Computed values

B2 W₀.₅Mo₀.₅, (001) plane strained biaxially by -0.75% | r²SCAN | density of states within about 0.2 eV of the Fermi level: 0.470 states/eV per atom | energy relative to the unstrained cell: 3.248 meV/atom | mean in-plane stress, positive in tension: -4.485 GPa
monoclinic W₃NbS₇Se (space group Cm), +2% [100] uniaxial strain | vdW-DF2 | density of states within about 0.4 eV of the Fermi level: 0.240 states/eV per atom
orthorhombic Nb₂CrCN₂ (space group Immm) | PBEsol | longest distance from N to its first shell of neighbours: 2.274 Å
PbGe2Se3 (space group P-3m1) | PBE | lattice constant a: 4.122 Å | lattice constant c: 10.20 Å | density: 6.519 g/cm³ | mean distance to the nearest neighbour: 2.890 Å | shortest distance from Se to its first shell of neighbours: 2.853 Å | longest distance from Se to its first shell of neighbours: 3.072 Å